crystal; case; functional; remark; result
Rh deposition on a Rh(111) substrate by thermal ALD with sequential CpRh(η2-C2H4)2 and CH₃CH(CH₃)OH exposures; doses: 10 Pa for 2 s then 100 Pa for 10 s, with 5 s purges; a mean-field microkinetic model on rev-vdW-DF2 (worse than guessing on published processes); "this model missed its lab check; the model has no sink for the precursor's carbon, so any that stays limits growth; no growth of Rh, with solid C favoured; that may be false, as this functional puts deposition too far uphill"; "net growth per cycle (GPC) of Rh at 100 °C 0.00 atoms/nm²; net growth per cycle (GPC) of Rh at 200 °C 0.00 atoms/nm²; net growth per cycle (GPC) of Rh at 300 °C 0.00 atoms/nm²; net growth per cycle (GPC) of Rh at 400 °C 0.00 atoms/nm²"
thermal RhSi ALD (first pulse: Rh(CH₂CHCH₂)₃, second pulse: SiH₂I₂, substrate: Si-terminated RhSi(011), prototype: MnP, axes: b < a < c); doses: 10 Pa for 2 s then 100 Pa for 10 s, with 5 s purges; a mean-field microkinetic model on rev-vdW-DF2 (worse than guessing on published processes); "this model missed its lab check; growth from the precursor alone may be false; the precursor already loosens a ligand as it lands; the model has no sink for the precursor's carbon, so any that stays limits growth; by-products leave only because the model's crowding weakens their binding; self-limited growth, with solid C favoured"; "net growth per cycle (GPC) of Rh at 100 °C 0.68 atoms/nm²; net growth per cycle (GPC) of Si at 100 °C 0.78 atoms/nm²"